DFT results

Calculations on As1 La1 O4 (I41/amd) (in the InAsO4 lattice) with DFT-PBEsol yield a min. optical phonon freq. at Γ (imag. as negative) of -189.8 1/cm, a ⟨ε∞⟩ of 3.846, an isotropically averaged refractive index n(λ → ∞) of 1.961 and a Δn (ne − no) of 0.043. Calculations on Li1 S1 Tl1 (P3m1) ([0001], [1-100] shear strain component = +1.12%) with DFT-PBEsol yield a min. optical phonon freq. at Γ (imag. as negative) of 107.7 1/cm, a ⟨ε∞⟩ of 7.451 and an isotropically averaged refractive index n(λ → ∞) of 2.730. Calculations on Ba1 I6 La1 Na1 (P3) with DFT-PBEsol yield a min. optical phonon freq. at Γ (imag. as negative) of 40.87 1/cm, a ⟨ε∞⟩ of 5.092, an isotropically averaged refractive index n(λ → ∞) of 2.257 and a Δn (ne − no) of 0.064. Calculations on MoSi5Ge6 (P3m1) with DFT (r2SCAN) yield a min. optical phonon freq. at Γ (imag. as negative) of 30.64 1/cm.